We ran DFT-r2SCAN on C on O's site next to Ti on Hf's site in HfO2 (Pca21) (charge +2, at a 3-fold site of O, C1 symmetry, local vibrational mode: the only one) (remark: its lab check passed, but had no case like this) and found that its ¹²C→¹³C isotope shift of the harmonic frequency for the defect's C atom is -26.9 cm⁻¹. We ran ωB97M-V/C-PCM//B3LYP-D4 on the aqueous cleavage of the Ge-O bond of Ge(GeH3)3-OH (a cluster model of germanium) by OH⁻ (3 further explicit waters, etchant at 1 mol/L, associative path) (remark: this method missed its lab check; the change with temperature is unreliable; rough, as its top isn't a saddle) and found that its log10 k (Eyring, per bond, k in s⁻¹, 80 °C, 1 M etchant) is 4.7. When the etch step (*Si)2SiCl2 + F(g) → (*Si)SiCl2F + *Si• (F• breaking the Si-Si back bond; once the site has reacted with 1 Cl2) on Si(100)-(2×1) surface with every surface dimer terminated by one Cl per atom (1.18 nm² cell) is calculated with r²SCAN+rVV10 (remark: includes the strain of a crowded layer; the path was followed in a higher electronic state), the Si-F distance of the newly formed bond in the product is 1.60 Å. We ran ωB97M-V/SMD//B3LYP-D4 on HF-mediated Al–O bond scission in the Al₂O₃ model cluster AlCl₂(H₂O)-OAl(OH)₂(H₂O) in water (3 further explicit waters, etchant at 1 mol/L, a path on which the metal first binds the new group) (remark: this method missed its lab check; the metal has fewer neighbors than in many solids, so may react far more easily than its film; the metal may hold too few waters; ωB97M-V's barriers on metals are below measured ones; forms with a further bridge, which can be much lower, were left out) and found that its gas-phase electronic energy term in the Gibbs free energy barrier ΔG‡ at 25 °C is 76.7 kJ/mol, its implicit solvation term in ΔG‡ (25 °C) is -55.6 kJ/mol, its zero-point energy contribution to the Gibbs free energy of activation at 25 °C is 10.6 kJ/mol, its thermal correction to ΔH‡ at 25 °C (ZPE not included) is -3.2 kJ/mol and its −TΔS‡ at 25 °C is 9.5 kJ/mol. When a surface Mo atom (bonded to 10 Mo, and to Cl of the adsorbate; 0.1 Å above the adsorbate-free surface's top heavy atom; one of 2 alike) beside intact adsorbed SiMeCl3 on Mo(110) (clean surface) (coverage 0.89 per nm²) is calculated with r²SCAN ΔSCF on r²SCAN+rVV10 geometries (remark: its lab check passed, but had no case like this; at best metastable, as a reacted form is lower), the Mo 3d5/2 core-level binding energy relative to E_F (calibrated against one experimental peak) is 227.74 eV, the Mo 3d5/2 relative binding energy (substrate line set to zero) is -0.16 eV, the Mo 3d5/2 CLS in the initial-state approximation, relative to the substrate peak is -0.01 eV and the final-state (screening) contribution to the Mo 3d5/2 binding energy shift from the substrate line is -0.15 eV. We ran HSE06 ΔSCF on an O atom (bonded to 1 C at 1.43 Å and 1 Si at 1.62 Å with an angle of 137°; 2.6 Å from the defect's centre; 0.6 Å into the amorphous SiO2 from the interface at the C face (000-1) of 4H-SiC) at interstitial H (charge +1; 0.1 Å into the amorphous SiO2 from the interface at the C face (000-1) of 4H-SiC) in a stack of 4H-SiC substrate with its polar faces covered by nitrided SiO₂ (remark: atoms' shifts narrowly missed their lab check; one small model of the interface) and found that its O 1s core-level shift (CLS) referenced to the same atom in the defect-free cell is 0.60 eV. When an excess oxygen atom in a-Ti₄₂Si₈N₅₀ (in one cell, at the most stable site, with nearby atoms Si 1.64, Ti 2.10, Ti 2.21 Å away, without zero-point energy) is calculated with PBEsol on rescaled r²SCAN geometries (remark: not checked against measurements; a most stable site has a host atom moved to another place, and a lower one may have been missed; a learned potential made the glass), the solution energy E_sol at the lowest-energy site (per atom, referenced to triplet O₂ gas) is -5.04 eV. We ran ωB97X-D3(BJ) on the gas-phase protolysis Al(CH3)F2 + HF → AlF3 + CH4 and found that its entropy of activation at 298 K with respect to the free reactants (singlet channel, 1 bar standard state) is -144.4 J/(mol K) and its ZPE contribution to ΔH‡ relative to the separated reactants on the singlet surface is 1.9 kJ/mol. When the H-Sc pair (Hᵢ–Sc_{Hf}) in ordered Hf₀.₅Zr₀.₅O₂ (Pc) (polar orthorhombic phase, Hf and Zr in alternate (001) planes, charge +1, spin 1/2, about C1 symmetry, nucleus: O with 2 Hf at 2.02 to 2.23 Å and 1 Zr at 2.17 Å, 2.57 Å from the atom with the most spin) is calculated with DFT-HSE06, the atomic p spin population ρ_p (PAW sphere) is 0.083 electrons. We ran PBEsol ΔSCF on r²SCAN+rVV10 geometries on an O atom (bonded to Mo, and to In of the surface) of intact adsorbed MoO2Cl2 on uncovered (111) face of In₂O₃ in its bixbyite form (coverage 0.56 per nm²) (remark: its lab check passed, but had no case like this; at best metastable, as a reacted form is lower; less sure, as electrons probably drifted into a level that the hole pulls down) and found that its E_B(O 1s) (adsorbate-free surface E_vac = 0, calibrated to one experimental line) is 536.47 eV and its O 1s relative binding energy (substrate line set to zero) is 1.36 eV. We ran r²SCAN ΔSCF on r²SCAN+rVV10 geometries on a C atom (in C2H5Zn; bonded to 3 H and C) of the adsorbed product of the step O-H* + ZnEt2 → O-ZnEt* + C2H6 on TiN(111), with a full layer of O in the places of the next N, and H on one O in three (coverage 1.08 per nm²) (remark: not checked against measurements; an idealized termination; the product may have lower forms; the hole is probably overscreened in this small cell) and found that its C 1s core-level shift vs. C bonded to 3 H and C in gaseous DEZ (adsorbate-free surface work function added) is -1.20 eV and its final-state (screening) part of the C 1s shift (relative to C bonded to 3 H and C in gaseous ZnEt2, after adding the adsorbate-free surface's work function) is -1.21 eV. When gaseous CoF2(OH) (name: difluoro(hydroxo)cobalt) is calculated with binary-encounter-Bethe (BEB) theory on G0W0 levels//ωB97X-D3(BJ) (remark: not checked against measurements), the total electron impact ionisation cross-section at 15 eV is 0.215 Å², the total electron impact ionisation cross-section at 20 eV is 1.44 Å², the total electron impact ionisation cross-section at 30 eV is 3.61 Å², the total electron impact ionisation cross-section at 50 eV is 5.95 Å², the total electron impact ionisation cross-section at 70 eV is 6.96 Å² and the total electron impact ionisation cross-section at 100 eV is 7.49 Å².